{"compound": "Ga₄Al₂P₃As₃", "space_group": "No. 115", "system": "+4.5% uniaxial strain along [100]", "method": "r²SCAN+D4", "remark": "doubtful", "orientationally averaged electronic relative permittivity ε_r,∞": 9.592, "directionally averaged long-wavelength refractive index": 3.097}
{"compound": "ZrS₂", "space_group": "No. 12", "method": "DFT (r2SCAN)", "orientationally averaged electronic relative permittivity ε_r,∞": 9.205, "directionally averaged long-wavelength refractive index": 3.034, "experiment": "ZrS2 (CdI2 type, P-3m1): electronic permittivity 9.23 (in the basal plane, 298 K, infrared reflectance); ZrS2 (P-3m1): refractive index 3.14 (at 589 nm, middle principal value)"}
{"compound": "ordered Ba₀.₅Sr₀.₅TiO₃", "space_group": "No. 225", "method": "HLE16", "orientationally averaged electronic relative permittivity ε_r,∞": 6.543, "directionally averaged long-wavelength refractive index": 2.558, "optical birefringence (extraordinary minus ordinary)": 0.000, "experiment": "Ba0.5Sr0.5TiO3 (alloy, Pm-3m): electronic permittivity 5.37 (298 K, square of refractive index, film deposited at 0% OMR, refractive index squared), refractive index 2.37 (film, at 600 nm, 298 K)"}
{"compound": "Ba₂NF", "space_group": "No. 166", "system": "+1.6% biaxial strain in the (0001) plane", "method": "DFT (PBEsol)", "remark": "doubtful", "orientationally averaged electronic relative permittivity ε_r,∞": 5.389, "directionally averaged long-wavelength refractive index": 2.321}
{"compound": "Sr₆Bi₃IBr₂", "space_group": "No. 12", "method": "DFT (PBEsol)", "remark": "doubtful", "orientationally averaged electronic relative permittivity ε_r,∞": 7.787, "directionally averaged long-wavelength refractive index": 2.791}
{"compound": "In4Si3GeO14", "space_group": "R-3m", "method": "DFT (PBEsol)", "orientationally averaged electronic relative permittivity ε_r,∞": 4.435, "directionally averaged long-wavelength refractive index": 2.106, "optical birefringence (extraordinary minus ordinary)": -0.023}
{"compound": "Ba₂CaSnSe₄", "space_group": "No. 10", "method": "GAM", "orientationally averaged electronic relative permittivity ε_r,∞": 6.920, "directionally averaged long-wavelength refractive index": 2.631}
{"compound": "AsPO₄", "space_group": "No. 63", "method": "DFT (PBEsol)", "orientationally averaged electronic relative permittivity ε_r,∞": 3.817, "directionally averaged long-wavelength refractive index": 1.954}
{"compound": "orthorhombic ZnSiN₂", "method": "DFT (PBEsol)", "orientationally averaged electronic relative permittivity ε_r,∞": 5.200, "directionally averaged long-wavelength refractive index": 2.280, "experiment": "ZnSiN2 (Pna21): refractive index 2.18 (film, at 676.4 nm, in the basal plane, TM guided mode, assumed to be n_y)"}
{"compound": "ScIn₂N₃", "space_group": "No. 164", "method": "SOGGA", "remark": "doubtful", "orientationally averaged electronic relative permittivity ε_r,∞": 9.603, "directionally averaged long-wavelength refractive index": 3.099}
{"compound": "ordered Cs₀.₅Rb₀.₅I₀.₂₅Br₀.₇₅", "space_group": "No. 8", "method": "DFT (PBEsol)", "orientationally averaged electronic relative permittivity ε_r,∞": 2.719, "directionally averaged long-wavelength refractive index": 1.649}
{"compound": "B2Al2P3As", "space_group": "P3m1", "method": "DFT (PBEsol)", "remark": "doubtful", "orientationally averaged electronic relative permittivity ε_r,∞": 10.20, "directionally averaged long-wavelength refractive index": 3.194}